rhombohedral LaFBrI (R3m, #160)
functional: r2SCAN+D3(BJ)
remark: doubtful
orientationally averaged effective hole mass (harmonic average): 0.902 m₀